DFT results

When Ir4AlIn2Sn3 (space group P2/m) is calculated with r2SCAN+rVV10, the ΔEf is -0.3 eV per atom.
We ran vdW-DF2 on Zr6SiSb2 (space group #189) and found that its electronic density of states near the Fermi level (within about 0.2 eV) is 0.447 states/eV per atom.
We ran r²SCAN on the point defect Si_Ga (site 4 of 4) in Al3Ga4ScN8 (space group #8) (1 out of 8) and found that its cell spin magnetic moment is 0.958 μ_B and its max. atomic spin moment ms is 0.147 μ_B.
When the neutral point defect Pt_i in PtSeTe (space group #156) (periodic cell with 45 atoms) is calculated with r²SCAN, the electronic density of states near the Fermi level (within about 0.4 eV) is 0.359 states/eV per atom.